orthorhombic Zr2Fe2In in Cmmm, (041) surface plane; r2SCAN; γ_surf: 1.59 J m-2
tetragonal Nb2Mn in P42/mnm, (101) surface plane; r2SCAN; γ_surf: 2.39 J m-2
monoclinic Ca2TiTcO6 in P21/c, (110) surface plane; r2SCAN; γ_surf: 1.42 J m-2
monoclinic Ba8Mn8O21 in C2, (201) surface plane; r2SCAN; γ_surf: 1.05 J m-2
AgI in Fm-3m, (331) surface; r2SCAN (remark: perhaps lowered by a distortion); γ_surf: 0.10 J m-2
monoclinic Sr2HfS4 in P21/c, (010) surface plane; r2SCAN+rVV10 (remark: perhaps lowered by a distortion); γ_surf: 0.64 J m-2
cubic Mn3AlB in Pm-3m, (221) surface plane; r2SCAN; γ_surf: 1.82 J m-2
tetragonal B2S in I41/amd, (103) surface plane; r2SCAN; γ_surf: 1.60 J m-2
LiMgPO4 in Pnma, (101) surface; r2SCAN; γ_surf: 0.89 J m-2
trigonal barium antimonate in P-31m, (0001) surface plane; r2SCAN; γ_surf: 0.84 J m-2
triclinic BaMoO3F2 in P-1, (110) surface plane; r2SCAN; γ_surf: 0.30 J m-2
rocksalt-derived Mg2NbN3 in C2/m, (131) surface plane; r2SCAN; γ_surf: 1.18 J m-2
NaCo9Si4 in I4/mcm, (001) surface; r2SCAN; γ_surf: 1.96 J m-2
orthorhombic KTlBr4 in Pnma, (100) surface plane; r2SCAN+rVV10; γ_surf: 0.20 J m-2
I2O5 in P21/c, (10-3) surface; r2SCAN; γ_surf: 0.28 J m-2
hexagonal TaFe6P4 in P-6m2, (10-11) surface plane; r2SCAN; γ_surf: 1.83 J m-2
orthorhombic BaV2S5 in Pmmn, (111) surface plane; r2SCAN+rVV10; γ_surf: 0.53 J m-2
double perovskite Ca2FeOsO6 in P21/c, (10-1) surface plane; r2SCAN+U; γ_surf: 1.44 J m-2
rhombohedral Sc2Mn3Ni in R-3m, (11-23) surface plane; r2SCAN; γ_surf: 1.64 J m-2
cubic Ag3Sn2Ge3P6 in I-43m, (111) surface plane; r2SCAN (remark: may be polar); γ_surf: 0.86 J m-2
cubic Co5Ni3 in Pm-3m, (111) surface plane; r2SCAN; γ_surf: 2.23 J m-2
NiAs-type manganese antimonide, (11-23) surface plane; r2SCAN; γ_surf: 0.83 J m-2
monoclinic Mg3MoN4 in C2/m, (201) surface plane; r2SCAN; γ_surf: 0.87 J m-2
trigonal HgReCl6 in P-31c, (0001) surface plane; r2SCAN+rVV10; γ_surf: 0.09 J m-2